| crystal | space group | functional | theoretical least direct gap [eV] | theoretical band gap with spin-orbit coupling [eV] | theoretical least direct gap with spin-orbit coupling [eV] |
|---|---|---|---|---|---|
| Fr2LiBiBr6 | Fm-3m | HSE06 hybrid DFT | 4.10 | 2.75 | 3.14 |